Calculations on Ba2AgPH2 (space group P63/mmc) with DFT (r2SCAN) yield a total magnetic moment per atom of 0.00 μB per atom.
With r2SCAN+rVV10, we obtain for CsRb3PtH4 (space group I4mm) a total magnetic moment per atom of 0.00 μB per atom.
Calculations on KB<sub>2</sub>F<sub>7</sub> (space group C2, no. 5) with r2SCAN+rVV10 yield a total magnetic moment per atom of 0.00 μB per atom.
Calculations on antiperovskite Fe<sub>3</sub>PtN with DFT (r2SCAN) yield a total magnetic moment per atom of 1.75 μB per atom. In the lab, it shows a saturation moment per atom of 1.55 μB.
With DFT-PBEsol, we obtain for Zr6PbSn (space group Pm-3) a total magnetic moment per atom of 0.00 μB per atom.
Calculations on Y<sub>2</sub>BiThO<sub>4</sub> (space group P4/mmm, no. 123) with r2SCAN+rVV10 yield a total magnetic moment per atom of 0.00 μB per atom.
With r2SCAN+rVV10, we obtain for Na<sub>2</sub>ZnGeSe<sub>4</sub> (space group I-4, no. 82) a total magnetic moment per atom of 0.00 μB per atom.
Calculations on ThTcAl (space group Imma, no. 74) with r2SCAN+rVV10 yield a total magnetic moment per atom of 0.00 μB per atom.
Calculations on PbLaO<sub>2</sub>Br (space group Cmcm, no. 63) with DFT (r2SCAN) yield a total magnetic moment per atom of 0.00 μB per atom.
Calculations on RbZn<sub>4</sub>Sb<sub>3</sub> (space group P4/mmm, no. 123) with r2SCAN+rVV10 yield a total magnetic moment per atom of 0.00 μB per atom.
With DFT (r2SCAN), we obtain for Mo<sub>2</sub>MnB<sub>4</sub> (space group Immm, no. 71) a total magnetic moment per atom of 0.00 μB per atom.
With DFT (r2SCAN), we obtain for NaBiO3 (space group Fd-3m) a total magnetic moment per atom of 0.00 μB per atom.
With DFT (r2SCAN), we obtain for Mg2InB3 (space group R-3m) a total magnetic moment per atom of 0.00 μB per atom.
Calculations on Li<sub>4</sub>Ti<sub>11</sub>B<sub>6</sub>O<sub>12</sub> (space group P2<sub>1</sub>/m, no. 11) with DFT (r2SCAN) yield a total magnetic moment per atom of 0.00 μB per atom.
With r2SCAN+rVV10, we obtain for Au3ScCl6 (space group P-31c) a total magnetic moment per atom of 0.00 μB per atom.
With r2SCAN+rVV10, we obtain for InGeSe<sub>3</sub> (space group R-3, no. 148) a total magnetic moment per atom of 0.00 μB per atom.
With DFT (r2SCAN), we obtain for TiH (space group Fm-3m, no. 225) a total magnetic moment per atom of 0.00 μB per atom.
Calculations on Li2BaZn2 (space group R-3m) with DFT (r2SCAN) yield a total magnetic moment per atom of 0.00 μB per atom.
With DFT (r2SCAN), we obtain for Na<sub>6</sub>MgCH<sub>4</sub>I<sub>8</sub> (space group Pmm2, no. 25) a total magnetic moment per atom of 0.00 μB per atom.
Calculations on MoNiB<sub>2</sub> (space group Pnma, no. 62) with DFT (r2SCAN) yield a total magnetic moment per atom of 0.00 μB per atom.
Calculations on BaGe6 (space group Cmcm) with r2SCAN+rVV10 yield a total magnetic moment per atom of 0.00 μB per atom.
Calculations on LuCuS<sub>2</sub> (space group Pnma, no. 62) with r2SCAN+D4 yield a total magnetic moment per atom of 0.00 μB per atom.
With DFT (r2SCAN), we obtain for LiSc2Tc (space group Fm-3m) a total magnetic moment per atom of 0.00 μB per atom.
Calculations on Cs8Hf4AsF21 (space group Pm) with DFT (r2SCAN) yield a total magnetic moment per atom of 0.00 μB per atom.
With HSE06+D3, we obtain for InOCl (space group Pmmn) a total magnetic moment per atom of 0.00 μB per atom.
Calculations on Tc<sub>4</sub>CoAl<sub>2</sub>Ge (space group P4/mmm, no. 123) with DFT (r2SCAN) (remark: the magnetic order is undecided) yield a total magnetic moment per atom of 0.00 μB per atom.
Calculations on ordered Ga<sub>0.5</sub>Al<sub>0.5</sub>Cl<sub>2</sub> (space group Pnna, no. 52) with r2SCAN+rVV10 yield a total magnetic moment per atom of 0.00 μB per atom.
Calculations on BiRe3O12 (space group P63/m) with r2SCAN+rVV10 yield a total magnetic moment per atom of 0.00 μB per atom.
With DFT (r2SCAN), we obtain for ScZrP2 (space group P4/mmm) a total magnetic moment per atom of 0.00 μB per atom.
With r2SCAN+rVV10, we obtain for K<sub>2</sub>MoSe<sub>4</sub> (space group Pnma, no. 62) a total magnetic moment per atom of 0.00 μB per atom.
Calculations on AgHg<sub>2</sub>AsCl<sub>2</sub> (space group I-42d, no. 122) with DFT (r2SCAN) yield a total magnetic moment per atom of 0.00 μB per atom.
With r2SCAN+rVV10, we obtain for NaAuTe<sub>2</sub> (space group C2/m, no. 12) a total magnetic moment per atom of 0.00 μB per atom.